Relaxed structures from a DFT study of CoCp(CO)2 adsorbed on fluorinated bixbyite In2O3(111), with 3.4 bridging F per nm²

They can include metastable forms and reference structures, such as a clean host or a free molecule. Learned potentials proposed many of the starting structures, and made any amorphous part.

A slab (C7CoF12H5In48O68), relaxed in r2SCAN+rVV10 with the first 43 atoms held:
141
Lattice="14.3236 0 0 -7.1618 12.4046 0 0 0 30" pbc="T T F"
F 4.151 0.143 5.001
F 12.12 3.526 5
F 5.206 8.733 5
F -0.077 6.39 5.285
F 1.662 9.144 5.285
F -1.592 9.274 5.285
O 3.451 6.006 5.653
O -3.689 6.41 5.653
O 0.231 12.391 5.653
O 8.844 3.03 5.839
O 5.36 3.228 5.839
O 7.274 6.145 5.839
O 10.521 0.148 5.889
O 2.026 3.216 5.889
O 8.93 9.039 5.889
In -1.907 5.341 6.19
In 3.485 8.084 6.189
In -1.586 11.382 6.19
In 3.672 1.929 6.34
In 7.034 1.99 6.258
In 10.812 2.217 6.339
In 9.079 5.097 6.258
In 5.365 5.315 6.258
In 6.994 8.256 6.339
In -0.003 8.269 6.433
In 1.715 5.209 6.535
In -3.512 8.311 6.535
In 1.789 11.287 6.535
In 0.351 2.24 6.654
In -5.401 10.977 6.654
In 5.042 11.591 6.654
O 1.878 0.639 6.799
O 12.827 1.309 6.797
O 6.772 10.455 6.797
O -0.246 4.362 7.107
O 3.502 10.012 7.106
O -3.265 10.432 7.107
O 5.278 0.785 7.202
O 11.001 4.179 7.202
O 5.2 7.438 7.201
O -1.668 7.31 7.318
O 1.661 7.307 7.317
O -0.001 10.191 7.318
O 5.452 4.937 8.347
O 8.716 5.182 8.347
O 7.316 2.21 8.373
O 7.446 8.207 8.549
O 10.529 1.84 8.6
O 3.516 2.343 8.559
O 1.917 4.892 8.712
O -3.924 8.272 8.708
O 1.957 11.654 8.743
O -5.556 11.153 8.845
O 5.272 11.653 8.833
O 0.304 2.03 8.855
In 2.07 0.879 9.134
In 12.546 1.35 9.147
In 6.888 10.19 9.145
In 5.45 1.264 9.218
In 10.489 4.034 9.207
In 5.572 7.07 9.209
In -0.015 4.154 9.302
In -3.587 10.323 9.283
In 3.585 10.327 9.28
In 7.166 4.12 9.368
In 3.791 4.239 9.419
In 0.255 10.445 9.442
In 1.764 6.956 9.463
In 8.894 6.972 9.472
In -2.078 7.373 9.454
In 8.749 1.182 9.575
O -0.293 6.262 9.812
O 1.901 9.043 9.828
O -1.63 9.515 9.792
O -1.928 3.4 9.94
O 5.204 9.037 9.948
O -3.247 12.375 9.928
O 10.816 5.915 10.144
O 3.747 6.435 10.125
O 6.903 0.002 10.212
O 8.886 3.304 10.447
O 6.978 6.005 10.41
O 5.653 3.009 10.454
O 12.685 0.983 11.318
O 7.195 10.518 11.308
O 1.746 1.039 11.355
O 3.263 4.107 11.448
O 3.67 10.732 11.42
O 0.241 3.956 11.537
O 9.007 7.476 11.491
O -3.92 10.225 11.492
O 8.96 0.94 11.746
O -1.916 7.583 11.824
O 0.278 10.034 11.846
O 1.483 7.008 11.892
In -0.366 6.053 11.991
In 2.145 9.18 12.032
In -1.87 9.626 11.972
In -1.696 3.076 12.094
In 5.389 9.454 12.093
In -3.65 12.352 12.053
In 0.035 0.027 12.175
In 3.446 6.182 12.289
In 10.64 6.348 12.33
In 10.871 0.173 12.434
In 5.076 3.446 12.371
In 0.247 12.067 12.366
In 1.847 2.949 12.46
In 9.085 3.037 12.516
In 7.272 6.356 12.466
In 8.741 9.321 12.45
O -2.04 5.046 12.783
O 3.81 8.227 12.785
O -1.806 11.594 12.751
O 5.373 5.428 12.925
O 8.934 5.082 12.956
O 10.942 2.221 13.065
O 6.931 8.362 13.053
O 3.811 1.881 13.183
F 5.511 11.525 13.344
F 0.125 1.883 13.408
O 6.854 2.657 13.391
F -5.493 11.482 13.354
F 2.13 11.318 13.468
F -4.092 8.22 13.636
F 2.224 4.683 13.717
C 6.491 1.672 14.181
O 7.263 0.722 14.381
Co 4.732 1.732 14.976
H 4.633 4.604 15
C -2.518 12.375 15.145
H 2.343 3.311 15.543
O -2.59 11.308 15.537
C 4.53 3.724 15.622
C 3.311 3.045 15.938
C 5.585 3.069 16.315
H 6.626 3.351 16.295
C 3.611 1.962 16.774
C 5.035 1.953 16.997
H 2.91 1.234 17.154
H 5.583 1.239 17.593

A slab (C7CoF12H5In48O68), relaxed in r2SCAN+rVV10 with the first 43 atoms held:
141
Lattice="14.3236 0 0 -7.1618 12.4046 0 0 0 30" pbc="T T F"
F 4.151 0.143 5.001
F 12.12 3.526 5
F 5.206 8.733 5
F -0.077 6.39 5.285
F 1.662 9.144 5.285
F -1.592 9.274 5.285
O 3.451 6.006 5.653
O -3.689 6.41 5.653
O 0.231 12.391 5.653
O 8.844 3.03 5.839
O 5.36 3.228 5.839
O 7.274 6.145 5.839
O 10.521 0.148 5.889
O 2.026 3.216 5.889
O 8.93 9.039 5.889
In -1.907 5.341 6.19
In 3.485 8.084 6.189
In -1.586 11.382 6.19
In 3.672 1.929 6.34
In 7.034 1.99 6.258
In 10.812 2.217 6.339
In 9.079 5.097 6.258
In 5.365 5.315 6.258
In 6.994 8.256 6.339
In -0.003 8.269 6.433
In 1.715 5.209 6.535
In -3.512 8.311 6.535
In 1.789 11.287 6.535
In 0.351 2.24 6.654
In -5.401 10.977 6.654
In 5.042 11.591 6.654
O 1.878 0.639 6.799
O 12.827 1.309 6.797
O 6.772 10.455 6.797
O -0.246 4.362 7.107
O 3.502 10.012 7.106
O -3.265 10.432 7.107
O 5.278 0.785 7.202
O 11.001 4.179 7.202
O 5.2 7.438 7.201
O -1.668 7.31 7.318
O 1.661 7.307 7.317
O -0.001 10.191 7.318
O 7.316 2.251 8.323
O 5.459 4.941 8.323
O 8.719 5.212 8.327
O 10.557 1.847 8.533
O 3.479 2.338 8.528
O 7.445 8.22 8.535
O 1.929 4.876 8.706
O -3.911 8.296 8.708
O 1.975 11.637 8.71
O 0.294 2.024 8.835
O -5.563 11.135 8.835
O 5.251 11.647 8.839
In 2.057 0.867 9.147
In 12.54 1.351 9.148
In 6.876 10.188 9.145
In 5.42 1.286 9.204
In 10.501 4.057 9.208
In 5.57 7.061 9.2
In 0.002 4.143 9.317
In -3.578 10.332 9.315
In 3.559 10.325 9.331
In 8.761 1.204 9.448
In 7.165 4.133 9.367
In 3.825 4.214 9.44
In 1.781 6.926 9.482
In 8.9 6.986 9.459
In -2.06 7.405 9.477
In 0.279 10.48 9.484
O -0.303 6.247 9.793
O 1.893 9.021 9.833
O -1.606 9.538 9.799
O -1.921 3.394 9.928
O 5.179 9.04 9.917
O -3.267 12.374 9.918
O 6.886 0.053 10.103
O 10.835 5.943 10.118
O 3.771 6.41 10.102
O 5.606 3.037 10.376
O 8.893 3.331 10.378
O 6.996 6.033 10.377
O 1.658 0.963 11.296
O 12.653 0.958 11.295
O 7.154 10.479 11.297
O 9.131 0.847 11.448
O 3.328 4.057 11.434
O 0.257 3.933 11.541
O 9.016 7.488 11.46
O -3.892 10.223 11.529
O 3.617 10.642 11.563
O 1.503 6.932 11.803
O -1.875 7.637 11.834
O 0.378 10.236 11.828
In -0.37 6.032 11.986
In -1.767 9.71 11.998
In -1.711 3.059 12.094
In 2.074 9.05 12.07
In 5.367 9.38 12.067
In -3.67 12.365 12.081
In 7.156 12.403 12.17
In 7.328 0.037 12.288
In 3.524 6.022 12.28
In 10.637 6.354 12.313
In 10.845 0.191 12.423
In 1.904 2.922 12.444
In 8.737 9.301 12.448
In 8.967 2.965 12.456
In 5.238 3.158 12.452
In 7.282 6.283 12.454
O -2.062 5.043 12.714
O 3.828 8.085 12.718
O -1.778 11.687 12.688
O 7.063 2.128 12.878
O 8.958 5.058 12.881
O 5.475 5.225 12.876
O 3.664 1.845 13.017
O 10.891 2.253 13.013
O 6.916 8.305 13.022
F 0.062 1.876 13.337
F -5.584 11.405 13.34
F 5.492 11.537 13.355
F 2.348 4.7 13.684
F -4.17 8.128 13.656
F 1.946 12.016 13.684
O 0.17 6.167 14.501
O -1.29 9.541 14.539
H 3.585 10.165 14.466
C 0.724 7.124 14.835
C -0.215 9.263 14.859
H 3.94 7.648 15.33
C 3.107 9.706 15.314
Co 1.296 8.648 15.353
C 3.308 8.391 15.791
H 1.762 11.325 16.022
C 2.154 10.331 16.167
C 2.516 8.219 16.982
C 1.815 9.417 17.22
H 2.449 7.311 17.56
H 1.111 9.6 18.015

A slab (C7CoF12H5In48O68), relaxed in r2SCAN+rVV10 with the first 43 atoms held:
141
Lattice="14.3236 0 0 -7.1618 12.4046 0 0 0 30" pbc="T T F"
F 4.151 0.143 5.001
F 12.12 3.526 5
F 5.206 8.733 5
F -0.077 6.39 5.285
F 1.662 9.144 5.285
F -1.592 9.274 5.285
O 3.451 6.006 5.653
O -3.689 6.41 5.653
O 0.231 12.391 5.653
O 8.844 3.03 5.839
O 5.36 3.228 5.839
O 7.274 6.145 5.839
O 10.521 0.148 5.889
O 2.026 3.216 5.889
O 8.93 9.039 5.889
In -1.907 5.341 6.19
In 3.485 8.084 6.189
In -1.586 11.382 6.19
In 3.672 1.929 6.34
In 7.034 1.99 6.258
In 10.812 2.217 6.339
In 9.079 5.097 6.258
In 5.365 5.315 6.258
In 6.994 8.256 6.339
In -0.003 8.269 6.433
In 1.715 5.209 6.535
In -3.512 8.311 6.535
In 1.789 11.287 6.535
In 0.351 2.24 6.654
In -5.401 10.977 6.654
In 5.042 11.591 6.654
O 1.878 0.639 6.799
O 12.827 1.309 6.797
O 6.772 10.455 6.797
O -0.246 4.362 7.107
O 3.502 10.012 7.106
O -3.265 10.432 7.107
O 5.278 0.785 7.202
O 11.001 4.179 7.202
O 5.2 7.438 7.201
O -1.668 7.31 7.318
O 1.661 7.307 7.317
O -0.001 10.191 7.318
O 7.315 2.265 8.321
O 5.473 4.962 8.337
O 8.731 5.239 8.339
O 10.546 1.838 8.523
O 3.487 2.357 8.528
O 7.459 8.218 8.567
O 1.942 4.878 8.705
O -3.916 8.286 8.729
O 1.962 11.634 8.706
O 0.288 2.022 8.819
O -5.565 11.135 8.834
O 5.251 11.648 8.831
In 2.059 0.875 9.129
In 12.535 1.35 9.132
In 5.416 1.302 9.202
In 10.487 4.031 9.191
In 5.589 7.071 9.211
In 6.875 10.193 9.15
In 0 4.138 9.297
In -3.578 10.33 9.337
In 3.554 10.331 9.311
In 8.749 1.196 9.443
In 7.179 4.149 9.367
In 3.836 4.229 9.459
In 1.792 6.92 9.471
In 8.913 7.001 9.547
In -2.058 7.416 9.485
In 0.25 10.475 9.484
O -0.308 6.246 9.77
O 1.883 9.019 9.796
O -1.621 9.529 9.845
O -1.931 3.387 9.919
O 5.171 9.05 9.912
O -3.273 12.384 9.905
O 6.881 0.061 10.085
O 10.841 5.91 10.103
O 3.786 6.424 10.119
O 5.615 3.053 10.379
O 8.89 3.321 10.382
O 7.052 6.06 10.402
O 12.634 0.944 11.269
O 1.646 1.014 11.255
O 7.144 10.502 11.305
O 9.124 0.836 11.448
O 0.275 3.921 11.476
O 3.351 4.084 11.462
O -3.91 10.225 11.531
O 3.597 10.65 11.526
O 9.15 7.47 11.638
O 1.494 6.942 11.776
O -1.906 7.579 11.841
O 0.353 10.224 11.797
In -0.337 6.008 11.944
In 2.063 9.067 12.002
In -0.012 0.032 12.14
In -1.684 3.003 12.076
In 5.31 9.386 12.071
In -1.794 9.677 12.098
In -3.697 12.372 12.058
In 10.683 6.142 12.247
In 7.32 0.009 12.264
In 3.514 6.05 12.314
In 10.828 0.164 12.448
In 1.903 2.936 12.419
In 8.954 2.903 12.455
In 5.238 3.154 12.456
In 7.291 6.262 12.493
In 8.658 9.363 12.458
O -1.969 4.971 12.734
O 3.758 8.116 12.749
O -1.794 11.706 12.663
O 7.045 2.094 12.891
O 8.96 4.99 12.888
O 5.474 5.218 12.888
O 6.842 8.267 12.906
O 3.652 1.85 13.017
O 10.893 2.23 13.009
F 0.014 1.918 13.306
F 5.481 11.543 13.326
F -5.558 11.614 13.306
F 2.158 4.76 13.628
F 1.914 11.93 13.653
F -4.778 8.993 14.221
O 1.001 8.636 14.326
O -2.971 6.914 14.613
C -0.066 8.95 14.654
C -2.432 7.916 14.801
H -3.76 11.213 14.876
H -1.248 12.195 15.045
Co -1.614 9.359 15.25
C -2.984 10.922 15.565
C -1.674 11.423 15.663
C -3.123 9.88 16.538
H -4.013 9.282 16.664
C -0.997 10.697 16.705
H 0.034 10.838 16.993
C -1.903 9.767 17.27
H -1.694 9.066 18.062

A slab (C7CoF12H5In48O68), relaxed in r2SCAN+rVV10 with the first 43 atoms held:
141
Lattice="14.3236 0 0 -7.1618 12.4046 0 0 0 30" pbc="T T F"
F 4.151 0.143 5.001
F 12.12 3.526 5
F 5.206 8.733 5
F -0.077 6.39 5.285
F 1.662 9.144 5.285
F -1.592 9.274 5.285
O 3.451 6.006 5.653
O -3.689 6.41 5.653
O 0.231 12.391 5.653
O 8.844 3.03 5.839
O 5.36 3.228 5.839
O 7.274 6.145 5.839
O 10.521 0.148 5.889
O 2.026 3.216 5.889
O 8.93 9.039 5.889
In -1.907 5.341 6.19
In 3.485 8.084 6.189
In -1.586 11.382 6.19
In 3.672 1.929 6.34
In 7.034 1.99 6.258
In 10.812 2.217 6.339
In 9.079 5.097 6.258
In 5.365 5.315 6.258
In 6.994 8.256 6.339
In -0.003 8.269 6.433
In 1.715 5.209 6.535
In -3.512 8.311 6.535
In 1.789 11.287 6.535
In 0.351 2.24 6.654
In -5.401 10.977 6.654
In 5.042 11.591 6.654
O 1.878 0.639 6.799
O 12.827 1.309 6.797
O 6.772 10.455 6.797
O -0.246 4.362 7.107
O 3.502 10.012 7.106
O -3.265 10.432 7.107
O 5.278 0.785 7.202
O 11.001 4.179 7.202
O 5.2 7.438 7.201
O -1.668 7.31 7.318
O 1.661 7.307 7.317
O -0.001 10.191 7.318
O 7.315 2.264 8.321
O 5.474 4.962 8.337
O 8.731 5.239 8.339
O 10.546 1.838 8.523
O 3.487 2.357 8.528
O 7.459 8.218 8.567
O 1.942 4.878 8.704
O -3.915 8.286 8.729
O 1.961 11.634 8.706
O 0.288 2.022 8.819
O -5.564 11.135 8.834
O 5.251 11.648 8.831
In 2.059 0.875 9.129
In 12.535 1.35 9.132
In 6.875 10.193 9.15
In 5.417 1.302 9.201
In 10.487 4.031 9.191
In 5.589 7.071 9.21
In 0 4.138 9.296
In -3.577 10.33 9.337
In 3.554 10.331 9.311
In 8.75 1.196 9.444
In 7.18 4.149 9.367
In 3.836 4.229 9.459
In 1.792 6.92 9.47
In 8.913 7.001 9.547
In -2.058 7.416 9.485
In 0.25 10.475 9.484
O -0.308 6.246 9.77
O 1.884 9.019 9.796
O -1.62 9.528 9.846
O -1.93 3.387 9.918
O 5.172 9.05 9.912
O -3.272 12.385 9.904
O 6.881 0.06 10.087
O 10.841 5.91 10.103
O 3.786 6.424 10.118
O 5.616 3.053 10.379
O 8.89 3.321 10.382
O 7.052 6.06 10.402
O 12.635 0.944 11.269
O 1.647 1.014 11.254
O 7.145 10.502 11.305
O 9.124 0.835 11.449
O 0.275 3.921 11.475
O 3.352 4.084 11.462
O -3.908 10.225 11.529
O 3.597 10.65 11.526
O 9.15 7.471 11.637
O 1.495 6.941 11.774
O -1.906 7.579 11.842
O 0.352 10.223 11.798
In -0.337 6.007 11.943
In 2.064 9.067 12.002
In -0.011 0.032 12.14
In -1.684 3.002 12.076
In 5.311 9.386 12.072
In -1.794 9.675 12.099
In -3.695 12.372 12.057
In 10.683 6.142 12.247
In 7.318 0.008 12.266
In 3.514 6.049 12.314
In 10.828 0.163 12.448
In 1.903 2.936 12.419
In 8.954 2.903 12.455
In 5.238 3.155 12.456
In 7.292 6.263 12.493
In 8.66 9.364 12.458
O -1.969 4.971 12.733
O 3.759 8.116 12.749
O -1.793 11.703 12.671
O 7.045 2.094 12.891
O 8.96 4.99 12.887
O 5.475 5.219 12.888
O 6.844 8.268 12.908
O 3.653 1.85 13.016
O 10.893 2.23 13.009
F 0.014 1.918 13.305
F 5.482 11.542 13.325
F -5.556 11.614 13.305
F 2.159 4.76 13.627
F 1.914 11.93 13.654
F -4.763 8.998 14.214
O 1.003 8.618 14.32
O -2.979 6.899 14.618
C -0.063 8.927 14.652
C -2.433 7.895 14.81
H -3.657 11.291 14.844
H -1.106 12.146 15.111
Co -1.608 9.335 15.257
C -2.92 10.949 15.551
C -1.591 11.385 15.7
C -3.139 9.902 16.5
H -4.057 9.341 16.583
C -0.986 10.62 16.76
H 0.039 10.71 17.086
C -1.951 9.724 17.274
H -1.803 9.002 18.061

A slab (C7CoF12H5In48O68), relaxed in r2SCAN+rVV10 with the first 43 atoms held:
141
Lattice="14.3236 0 0 -7.1618 12.4046 0 0 0 30" pbc="T T F"
F 4.151 0.143 5.001
F 12.12 3.526 5
F 5.206 8.733 5
F -0.077 6.39 5.285
F 1.662 9.144 5.285
F -1.592 9.274 5.285
O 3.451 6.006 5.653
O -3.689 6.41 5.653
O 0.231 12.391 5.653
O 8.844 3.03 5.839
O 5.36 3.228 5.839
O 7.274 6.145 5.839
O 10.521 0.148 5.889
O 2.026 3.216 5.889
O 8.93 9.039 5.889
In -1.907 5.341 6.19
In 3.485 8.084 6.189
In -1.586 11.382 6.19
In 3.672 1.929 6.34
In 7.034 1.99 6.258
In 10.812 2.217 6.339
In 9.079 5.097 6.258
In 5.365 5.315 6.258
In 6.994 8.256 6.339
In -0.003 8.269 6.433
In 1.715 5.209 6.535
In -3.512 8.311 6.535
In 1.789 11.287 6.535
In 0.351 2.24 6.654
In -5.401 10.977 6.654
In 5.042 11.591 6.654
O 1.878 0.639 6.799
O 12.827 1.309 6.797
O 6.772 10.455 6.797
O -0.246 4.362 7.107
O 3.502 10.012 7.106
O -3.265 10.432 7.107
O 5.278 0.785 7.202
O 11.001 4.179 7.202
O 5.2 7.438 7.201
O -1.668 7.31 7.318
O 1.661 7.307 7.317
O -0.001 10.191 7.318
O 5.452 4.936 8.347
O 8.716 5.182 8.348
O 7.316 2.21 8.373
O 7.447 8.206 8.549
O 10.529 1.84 8.6
O 3.516 2.344 8.559
O 1.918 4.892 8.712
O -3.923 8.272 8.708
O 1.957 11.654 8.743
O -5.556 11.153 8.845
O 5.272 11.652 8.832
O 0.304 2.03 8.854
In 2.071 0.88 9.134
In 12.546 1.35 9.147
In 6.888 10.19 9.145
In 5.45 1.265 9.218
In 10.489 4.034 9.207
In 5.572 7.07 9.209
In -0.015 4.154 9.301
In -3.587 10.323 9.283
In 3.585 10.326 9.28
In 7.166 4.12 9.369
In 3.791 4.239 9.421
In 0.255 10.444 9.442
In 1.765 6.955 9.464
In 8.895 6.971 9.472
In -2.078 7.373 9.454
In 8.749 1.182 9.575
O -0.293 6.262 9.812
O 1.901 9.043 9.828
O -1.631 9.515 9.792
O -1.928 3.4 9.94
O 5.204 9.036 9.947
O -3.247 12.375 9.928
O 10.816 5.914 10.143
O 3.748 6.434 10.126
O 6.903 0.001 10.211
O 8.886 3.303 10.447
O 6.978 6.005 10.41
O 5.654 3.008 10.456
O 12.685 0.982 11.318
O 7.195 10.518 11.308
O 1.747 1.04 11.355
O 3.671 10.732 11.419
O 0.242 3.956 11.536
O 3.264 4.106 11.45
O 9.007 7.475 11.492
O -3.92 10.225 11.491
O 8.961 0.939 11.746
O -1.916 7.582 11.823
O 0.278 10.033 11.845
O 1.484 7.008 11.891
In -0.365 6.053 11.99
In 2.145 9.181 12.033
In -1.871 9.626 11.972
In -1.696 3.075 12.094
In 5.389 9.453 12.093
In -3.65 12.353 12.053
In 0.035 0.027 12.175
In 3.448 6.181 12.291
In 10.641 6.347 12.33
In 10.871 0.172 12.433
In 5.077 3.444 12.375
In 0.248 12.066 12.364
In 1.846 2.95 12.461
In 9.085 3.036 12.516
In 7.274 6.356 12.465
In 8.742 9.321 12.451
O -1.807 11.594 12.749
O -2.039 5.045 12.783
O 3.811 8.227 12.785
O 5.375 5.427 12.927
O 8.934 5.081 12.955
O 10.943 2.22 13.065
O 6.932 8.362 13.053
O 3.809 1.883 13.188
F 5.512 11.525 13.344
F 0.124 1.883 13.406
O 6.853 2.648 13.395
F -5.492 11.482 13.354
F 2.132 11.313 13.466
F -4.09 8.22 13.635
F 2.218 4.693 13.712
C 6.489 1.662 14.182
O 7.259 0.71 14.38
Co 4.732 1.724 14.98
H 4.798 4.592 15.042
C -2.539 12.367 15.138
H 2.425 3.439 15.5
O -2.628 11.299 15.524
C 4.626 3.712 15.65
C 3.359 3.106 15.924
C 5.618 2.982 16.365
H 6.675 3.197 16.384
C 3.565 1.993 16.749
C 4.978 1.895 17.014
H 2.808 1.306 17.096
H 5.462 1.14 17.615
